Simulation summary

Compound  Case  Functional  Remark  Result
CF4(ads) → CF3(ads) + F(ads) on the Pt(111) surface  -  RPBE//rev-vdW-DF2  not checked against measurements  reaction energy with each species adsorbed separately 0.86 eV
CoCl2* + H* → CoCl* + HCl* on Si-terminated CoSi2(111) with a H precoverage of 10.8 per nm²  surface cell area 1.12 nm²  r2SCAN+rVV10//rev-vdW-DF2  this method puts whole depositions too far uphill  reaction energy with each species adsorbed separately 1.06 eV
OH-terminated amorphous InGaZnO4 (6.9 OH nm⁻²)  reaction O-H* + Zr(NEtMe)4 → O-Zr(NEtMe)3* + HNEtMe (first ligand exchange), 1.16 nm² supercell  HSE06-D3(BJ)//r2SCAN+rVV10  not checked against measurements; one patch of a glass that a learned potential made; the path is probably at a poor site  reaction energy from separated reactants to separated products -2.19 eV; pre-desorption reaction energy E_rxn (vs. separated reactants) -2.29 eV; energy change on desorption of the product molecule (adsorbed → gas) 0.10 eV
H loss from cyclo[C(CH3)CH2CH2CH2CH]* to the surface, giving cyclo[C(CH3)CH2CH2CHCH]* + H*, on Ir(100)  -  optB88-vdW//rev-vdW-DF2  not checked against measurements  reaction energy with each species adsorbed separately -0.41 eV
AlBr3* → AlBr2* + Br* on the Al-terminated D0₂₃ ZrAl3(110) surface  -  RPBE//rev-vdW-DF2  this method puts whole depositions too far uphill  reaction energy with each species adsorbed separately -0.21 eV
the reaction SiH3CH3* → SiH2CH3* + H* on Mo/Si-terminated tetragonal MoSi2(110)  -  optB88-vdW//rev-vdW-DF2  not checked against measurements  reaction energy with each species adsorbed separately -0.03 eV
reaction Cu(dmap)2* + H* → Cu(dmap)* + Hdmap* on Al/Cu-terminated θ-CuAl2(101)  Hdmap: 1-dimethylamino-2-propanol, dmap: 1-dimethylamino-2-propoxide  rev-vdW-DF2  this method puts whole depositions too far uphill; a bond is so stretched that an adsorbate may be little more than its pieces  reaction energy with each species adsorbed separately -0.53 eV
Rh(CH2CHCH2)(CO)* fragmentation step giving Rh(CH2CHCH2)* + CO* on an Rh(100) slab  -  r2SCAN+rVV10//rev-vdW-DF2  this method puts whole depositions too far uphill  reaction energy with each species adsorbed separately 0.02 eV
reaction Ni(CH3NC(CH3)NCH2)(Me-amd)* → Ni(Me-amd)* + CH3NC(CH3)NCH2* on Al-terminated Ni2Al3(10-11)  Me-amd: N,N'-dimethylacetamidinate  optB88-vdW//rev-vdW-DF2  this method puts whole depositions too far uphill  reaction energy with each species adsorbed separately -0.68 eV
reaction WCl* → W* + Cl* on Si-terminated tetragonal WSi2(112) precovered with 12.1 Si per nm²  surface cell area 1.24 nm²  r2SCAN+rVV10//rev-vdW-DF2  this method puts whole depositions too far uphill; the surface itself rearranges; the layer rearranges into a higher form than its reference, and a lower one may exist  reaction energy with each species adsorbed separately -0.40 eV
Ru(cyclo[CH2CHCHCHCHCH])* → Ru* + cyclo[CH2CHCHCHCHCH]* on Ru(10-15) with 11.8 O/nm² preadsorbed  surface cell area 1.35 nm²  rev-vdW-DF2  this method puts whole depositions too far uphill; the layer rearranges into a higher form than its reference, and a lower one may exist; an adsorbed state may be short-lived; the search may have missed a lower arrangement of the layer  reaction energy with each species adsorbed separately 0.18 eV
BPSG (Si28B6P4O75 model, Si:B:P = 14:3:2)  reaction P-O + H2S → P-SH + H-O of one molecule with one P-O bond, P–O scission at a site chosen as representative, 1.57 Å bond, target P bound to 4 O, leaving-group O shared by 1 P and 1 Si with a bridging angle of 123°  PBE0-D3(BJ) on r2SCAN+rVV10 geometries  the same calculation in r2SCAN+rVV10 missed its lab check on reaction energies; the glass is a bond-switching model  energy of the product minus that of the free molecule plus the empty glass 0.64 eV
bare rutile SnO2(110)  etch step SOCl2(g) → Cl (on 1 Sn) + SOCl (on 1 O and 1 Sn) (SOCl2 breaking its S-Cl bond), 1.29 nm² cell  r2SCAN+rVV10  not checked against measurements; sensitive to the slab's thickness  relative energy of the product (separated reactants = 0) -2.84 eV
amorphous SiO_x (x = 1.5) in a supercell of composition Si44O66  reaction Si-Si + HCl → Si-Cl + H-Si of one molecule with one Si-Si bond, one typical site, d(Si–Si) = 2.37 Å, attacked Si bound to 3 O + 1 Si, leaving Si to 2 O + 2 Si, ∠(attacked–leaving–neighbor) = 99°, 109°, 117°  r2SCAN+rVV10  this method missed its lab check on reaction energies; the glass is a bond-switching model  energy of the product minus that of the free molecule plus the empty glass -0.58 eV
the reaction SiHCl3* → SiHCl2* + Cl* on Co/Si-terminated CoSi(100) precovered with 1.9 (Cp) per nm²  1.56 nm² cell  rev-vdW-DF2  not checked against measurements  reaction energy with each species adsorbed separately -1.34 eV
otherwise H-terminated Ge(001)-(2×1)  reaction InCl3(g) → InCl2* + Cl* (dissociative adsorption) at the two atoms of one dimer (bare Ge and bare Ge), 2.56 nm² surface cell  RPBE//r2SCAN+rVV10  not checked against measurements  product energy referenced to the separated reactants -1.37 eV
the reaction MoF6* → MoF5* + F* on Mo(110) precovered with 23.2 B per nm²  1.12 nm² cell  rev-vdW-DF2  this method puts whole depositions too far uphill; a ligand has nearly left the adsorbed molecule  reaction energy with each species adsorbed separately -1.71 eV
the reaction CH3N(CH2)CH2* → CH2NCH2* + CH3* on Al/Cu-terminated η2-CuAl(001) (axes b < c < a)  -  rev-vdW-DF2  not checked against measurements  reaction energy with each species adsorbed separately -0.29 eV
the reaction Ni(dmap)2* → Ni(dmap)* + dmap* on Ni/Si-terminated NiSi(111) precovered with 10.4 O per nm²  1.54 nm² cell, dmap: 1-dimethylamino-2-propoxide  r2SCAN+rVV10//rev-vdW-DF2  this method puts whole depositions too far uphill; the surface itself rearranges; the layer rearranges into a lower form than its reference; an adsorbed state may be short-lived; the layer has a lower arrangement that the search missed; may include a further rebuilding of the surface  reaction energy with each species adsorbed separately -3.24 eV
reaction AlH2(dmap)* → AlH(dmap)* + H* on Ni(111)  dmap: 1-dimethylamino-2-propoxide  rev-vdW-DF2  this method puts whole depositions too far uphill  reaction energy with each species adsorbed separately 0.45 eV
reaction Hf(N(CH3)2)(NH2)(Cp)* → Hf(N(CH3)2)(Cp)* + NH2* on Hf/N-terminated HfN(100)  -  r2SCAN+rVV10//rev-vdW-DF2  this method puts whole depositions too far uphill  reaction energy with each species adsorbed separately 0.44 eV
reaction TaCp(CO)3* → Ta(CO)3* + (Cp)* on N-terminated ε-TaN(10-11)  -  r2SCAN+rVV10//rev-vdW-DF2  this method puts whole depositions too far uphill  reaction energy with each species adsorbed separately -0.28 eV
pristine tetragonal SrTiO3(001) with SrO termination  etch step COF2(g) → COF (on 1 O and 2 Sr) + F (on 3 Sr and 1 Ti), with the surface's Ti-O, Sr-O and Sr-O parted (COF2 breaking its C-F bond), 1.21 nm² surface cell  rev-vdW-DF2//r2SCAN+rVV10  not checked against measurements  energy of reaction, separated reactants to product -3.79 eV
the reaction Co(PF3)3* → Co(PF3)2* + PF3* on Co(0001)  -  rev-vdW-DF2  this method puts whole depositions too far uphill; a bond is so stretched that an adsorbate may be little more than its pieces; a ligand is bound by another atom than usual  reaction energy with each species adsorbed separately -0.19 eV
vitreous Zn2SiO4  reaction Si-O + CH3OH → Si-OCH3 + H-O of one molecule with one Si-O bond, one representative site: d(Si–O) = 1.62 Å, attacked Si neighbors 4 O, leaving O neighbors 1 Si + 2 Zn, ∠Si–O–X = 120°, 141° from this bond  rev-vdW-DF2 on r2SCAN+rVV10 geometries  the same calculation in r2SCAN+rVV10 missed its lab check on reaction energies; a learned potential made the glass; other bonds change too; the search is unsure in glasses with a metal  energy of the product minus that of the free molecule plus the empty glass 1.98 eV
vitreous GeSe  reaction Ge-Ge + HCl → Ge-Cl + H-Ge of one molecule with one Ge-Ge bond, one typical site, d(Ge–Ge) = 2.47 Å, attacked Ge bound to 2 Se + 2 Ge, leaving Ge to 2 Se + 2 Ge, ∠(attacked–leaving–neighbor) = 91°, 102°, 151°  PBE0-D3(BJ) on r2SCAN+rVV10 geometries  the same calculation in r2SCAN+rVV10 missed its lab check on reaction energies; a learned potential made the glass  energy of the product minus that of the free molecule plus the empty glass 1.41 eV
vitreous GeS2  reaction Ge-S + HBr → Ge-Br + H-S of one molecule with one Ge-S bond, site selected as typical, Ge–S distance 2.22 Å, first shell of 4 S for the attacked Ge and 2 Ge for the leaving S, Ge–S–Ge = 106°  r2SCAN+rVV10  this method missed its lab check on reaction energies; a learned potential made the glass  energy of the product minus that of the free molecule plus the empty glass 0.08 eV
phosphosilicate glass with one P to eight Si (modelled as Si32P4O74)  reaction P-O + HBr → P-Br + H-O of one molecule with one P-O bond, at one 1.54 Å bond picked as typical, with the attacked P bonded to 4 O, and the leaving O to 1 P and 1 Si at an angle of 157° to the bond  r2SCAN on r2SCAN+rVV10 geometries  the same calculation in r2SCAN+rVV10 missed its lab check on reaction energies; the glass is a bond-switching model  energy of the product minus that of the free molecule plus the empty glass 1.42 eV
bare CuO(111) surface  ligand transfer O* + SF4 → O-SF3* + F*, which hands F to a top Cu atom (originally bonded to 3 O), 1.39 nm² surface cell  rev-vdW-DF2//r2SCAN+rVV10  not checked against measurements; its electronic state is in doubt; r2SCAN+rVV10 distorts this crystal's cell  energy of reaction, separated reactants to product -0.71 eV
otherwise H-covered Si(110)  reaction I* + H* → HI(g) (recombinative desorption) at two top atoms that face each other across a trough (Ge-I and Ge-H), 1.25 nm² cell  r2SCAN+rVV10  not checked against measurements  energy change of reaction, final state = separated products 2.66 eV
otherwise clean GaAs(001)-β2(2×4) surface  reaction AsH3(g) + CH3* → AsH2* + CH4(g) (exchange with a surface group; the molecule's H atom bonds to the surface group's C atom, and the rest of the molecule stays on the surface) at a surface Ga atom at the trench's edge, with an H-terminated As neighbour, 2.55 nm² supercell  r2SCAN+rVV10  not checked against measurements  reaction energy from separated reactants to separated products -0.41 eV; E(separated products, best site found) − E(separated reactants) -0.94 eV; pre-desorption reaction energy, from separated reactants to adsorbed products -0.64 eV
the reaction SiCl* + H* → HCl* + Si* on Ni-terminated δ-Ni2Si(100) (axes b < a < c) precovered with 15.3 Si per nm²  1.05 nm² cell  rev-vdW-DF2  not checked against measurements; the surface itself rearranges  reaction energy with each species adsorbed separately 1.27 eV